First-principles data

C vacancy near the SiO2/4H-SiC interface on the polar faces (model 3), depth 3.2 Å in 4H-SiC from interface 2, C-face (000-1) 4H-SiC/SiO2, 4-fold Si-coordinated site
functional: TASK
remark: one site in one model; a metastable level in HSE06; a nearby site is lower; a lower state of another sort isn't counted; the same calculation in HSE06 missed its lab check
trap energy ET − EV for the +2/+1 transition, with EV of 4H-SiC: 1.11 eV